Simulation summary

- dried non-crystalline SiO₂ with strained, surface-exposed Si and free OH at an areal density of 1.4 nm⁻², Cl atom (bonded to Si of the surface) of reacted Si(nPr)Cl3 (split into C3H7Cl2Si (on O) and Cl (on Si)), surface coverage 0.69 nm⁻²: r²SCAN ΔSCF on r²SCAN+rVV10 geometries (remark: not checked against measurements; one small patch, and a learned potential made the glass; the surface is metastable, as it has a lower form; other products may be lower) core-level Cl 2p3/2 binding-energy shift (relative to Cl bonded to Si in gaseous Si(nPr)Cl3) -0.09 eV, initial-state part of the Cl 2p3/2 shift (relative to Cl bonded to Si in gaseous Si(nPr)Cl3) 0.47 eV, final-state (screening) part of the Cl 2p3/2 shift (relative to Cl bonded to Si in gaseous Si(nPr)Cl3) -0.56 eV